the aqueous cleavage of the Si-Br bond of Si(SiH3)3-Br (a cluster model of silicon after a halogen's etch) by HF2⁻, 3 further explicit waters, etchant at 1 mol/L, associative path
functional: r2SCAN-D4/SMD//B3LYP-D4
remark: this method missed its lab check
Gibbs free energy of the intermediate (adduct) relative to the separated reactants at 25 °C: -15.1 kJ/mol
relative Gibbs energy of the post-reaction complex (25 °C, separated reactants as zero): -28.1 kJ/mol